Simulation summary

monoclinic HfO2 (P21/c, monoclinic), titanium interstitial (Ti_i), charge +1, spin 1/2, about Ci symmetry, nucleus: Hf with 7 O at 2.03 to 2.25 Å, 4.95 Å from the atom with the most spin, mean of 2 alike
functional: PBEsol on HSE06 geometries
Voronoi atomic spin population ρ: 0.003 electrons

substrate-free Hf0.5Zr0.5O2 film 3 cation layers thick, cut parallel to the (110) plane of the tetragonal P42/nmc crystal, indexed on a 3.6 × 3.6 × 5.2 Å cell, Hf and Zr in alternate planes, bare
functional: r2SCAN+rVV10
remark: not checked against measurements; the film left that phase as it relaxed, and what it became depends on the search
average bond length d_avg in cation layer 1 from the surface (mean of both sides of the slab): 2.037 angstrom
average bond length d_avg in cation layer 2 from the surface (mean of both sides of the slab): 2.070 angstrom

bare Ru(0001), reaction Hf(NMe2)4 → Hf(NMe2)3* + NMe2* (Hf(NMe2)4 = tetrakis(dimethylamido)hafnium) at a full inhibitor layer of hexanethiol (bound by HexSH → C6H13S* + ½ H2; 5.7 per nm²), 1.57 nm² cell, gas at 10 Pa
functional: transition-state theory on rev-vdW-DF2//r2SCAN+rVV10
remark: not checked against measurements; from a constrained structure, not a true saddle; the inhibitors move aside, over an unknown barrier; with estimated vibrations
log10(k/s⁻¹) from the adsorbed state at 250 °C: -77.2

amorphous In-Zn-O with In:Zn = 1:5, H atom (of a hydroxyl; nearest O at 0.977 and 1.93 Å; its O has Zn at 1.99 Å (which has 4 O), Zn at 2.00 Å (4 O), Zn at 2.08 Å (4 O)) at interstitial H (charge +1; as a hydroxyl; nearest metals Zn at 2.5 Å, Zn at 2.5 Å, Zn at 2.5 Å, Zn at 2.6 Å and Zn at 2.7 Å)
functional: LAK on r2SCAN geometries
remark: such values missed their lab check, which had only other elements; a learned potential made the glass
NQCC C_Q for ²H: 0.256 MHz
asymmetry parameter of the nuclear quadrupole interaction: 0.03

4H-SiC, pair made of a fluorine interstitial and a fluorine interstitial (F_i–F_i), 4H polytype, charge -1, spin 1/2, about Cs symmetry, nucleus: F with 1 Si at 1.70 Å, part of the defect, 2.21 Å from the atom with the most spin, mean of 2 alike
functional: DFT-HSE06
remark: this charge is never the stable one
Voronoi atomic spin population ρ: 0.044 electrons
atomic s spin population ρs (PAW sphere): 0.003 electrons
p-orbital spin population in the atom's PAW sphere: 0.029 electrons

amorphous SiO2, reaction Si-O + NH3 → Si-NH2 + H-O of one molecule with one Si-O bond, at one 1.63 Å bond picked as typical, with the attacked Si bonded to 4 O, and the leaving O to 2 Si at an angle of 126° to the bond, in the product
functional: r2SCAN+rVV10
remark: a learned potential made the glass
Si–O distance (attacked atom to leaving atom): 3.26 angstrom
r(Si_attacked–N_molecule): 1.73 angstrom
distance between the N of the molecule and the transferred H: 1.57 angstrom
distance between the leaving O and the transferred H: 1.01 angstrom

underdense amorphous InGaZnO4 of density 5.53 g/cm³, O atom (bonded to 3 In and 1 Ga; 2.68 Å from the defect) at interstitial H (charge -1; as H on metal; nearest metals In at 2.0 Å, In at 2.0 Å, Zn at 2.4 Å, Zn at 2.9 Å and In at 3.1 Å)
functional: DFT-r2SCAN
remark: such values missed their lab check; a learned potential made the glass; usually not the lowest form at this charge
¹⁷O QCC (C_Q): -2.33 MHz
asymmetry parameter of the nuclear quadrupole interaction: 0.29

amorphous Al2O3 with 7.2×10¹⁴ OH/cm², inhibitor layer of aniline (bound by aniline + OH* → C6H6N* + H2O), 1.11 nm² cell
functional: ωB97M-V//r2SCAN+rVV10
remark: r2SCAN+rVV10 missed its lab check on layers' densities and losses; one patch of a glass that a learned potential made; the slab has a lower form
ΔE per molecule added, θ = 0 → 0.9 nm⁻²: 0.06 eV
ΔE per molecule added, θ = 0.9 → 1.8 nm⁻²: 0.15 eV
ΔE per molecule added, θ = 1.8 → 2.7 nm⁻²: 0.14 eV
ΔE per molecule added, θ = 2.7 → 3.6 nm⁻²: 0.39 eV

vacuum-separated ZrO2 (011) slab containing 8 cation layers and constructed from the monoclinic structure (space group P21/c), with 3 × (O replaced by NH) on each face per 38 Å² cell
functional: LDA on r2SCAN+rVV10 geometries
remark: not checked against measurements
surface energy σ (mean of both faces, relative to the crystal and free NH3 and H2O at 0 K): 2.83 J/m2
relative energy (references: monoclinic P21/c bulk, free NH3 and free H2O, 0 K): 837.7 meV per cation
energy of reaction of the bare film with NH3 to release H2O, per O replaced by NH (exothermic if negative): 0.901 eV

SnF4(s) (I4/mmm), etch reaction SnF4(s) + TMEDA(g) → SnF4(TMEDA)(g) (TMEDA = tetramethylethylenediamine)
functional: rev-vdW-DF2//r2SCAN+rVV10
remark: only r2SCAN+rVV10 has a lab check's verdict
overall ΔE per removed atom: -0.88 eV

H loss from Si3H8* to give SiH3SiH2SiH2* and H* on the Si-terminated (112) facet of tetragonal-phase MoSi2 already carrying 12.1 O adatoms per nm², 1.24 nm² cell
functional: rev-vdW-DF2
remark: the layer has a lower arrangement that the search missed; the surface itself rearranges; may include a further rebuilding of the surface; the saddle is mainly another motion than the bond's breaking
Si-H separation at the saddle point for the dissociating bond: 1.55 angstrom
imaginary frequency of the transition state (magnitude, rigid slab): 58 cm-1
transition-state net Bader charge of the adsorbate: 0.11 e
ZPVE correction to the forward barrier height: -0.02 eV

H in-diffusion saddle point for the Al termination of Al3Ti(110), 1.4 H atoms/nm², between its most stable site up to 2.15 Å deep and that 2.15 to 4.3 Å deep
functional: rev-vdW-DF2
height of H relative to the top atomic plane of the clean surface: -2.40 angstrom
nearest-neighbor H–Ti distance: 1.80 angstrom
nearest-neighbor H–Al distance: 1.83 angstrom
Bader effective charge of H: -0.93 e